Calculated properties

Crystal; Symmetry; Case; Functional; Remark; Result
NaTlO2; #160; -; SOGGA; -; calculated minimum direct band gap 0.572 eV
wurtzite AlSb; P63mc; +1.5% biaxial strain in the (0001) plane, other dimensions held; r²SCAN; -; "strain energy E_s 5.648 meV/atom; mean in-plane stress σ_∥ (positive = tensile) 1.967 GPa"
B2PAs; P-4m2; -1.5% biaxial strain in the (100) plane; TASK; -; calculated minimum direct band gap 1.304 eV
Sr2RhGa; R3m; -; SevenNet-l3i5 (machine-learned potential); without LO-TO splitting; highest phonon wavenumber at q = 0 (without LO–TO splitting) 217 1/cm
Ga5AsSb4; Cm; -; r²SCAN; -; mean distance between the gallium site and the 4 closest atoms 2.617 Å
LuCuO2; #166; -; N12; -; V/N 14.4 Å^3/atom
V5Pb; #65; -; PET-OMat-S (machine-learned potential); -; K_0 150 GPa
KLaSe2; #166; with the lattice vectors of RbLaSe2; DFT-LDA; -; m_e* 0.64 m₀
MnZn12; #204; -; GGA-PBEsol; -; V/N 14.3 Å^3/atom
YScCSe; P-3m1; -; DFT-LDA; -; average DOS within approximately ±0.2 eV of the Fermi level 0.096 states/eV per atom
TaSn; #198; -; r²SCAN; without LO-TO splitting; highest phonon wavenumber at q = 0 (without LO–TO splitting) 230 1/cm
Hf3TaTi6Ir2; #160; -; GGA-PBEsol; -; calculated energy band gap 0.00 eV
TiSi4C5; #8; -; HSE; -; average DOS within approximately ±0.2 eV of the Fermi level 0.200 states/eV per atom
La3NOS2; #12; under +1.5% shear between [100] and [010]; GGA-PBEsol; without LO-TO splitting; highest phonon wavenumber at q = 0 (without LO–TO splitting) 530 1/cm
Ca3GaO; Pm-3m; -0.8% biaxial strain in the (001) plane; HSE; doubtful: the k-mesh, or the interpolation on it, may be too coarse; "strain energy E_s 1.113 meV/atom; mean in-plane stress σ_∥ (positive = tensile) -0.977 GPa"
Rb2GaF5; P4/mmm; -; r²SCAN; -; V/N 18.7 Å^3/atom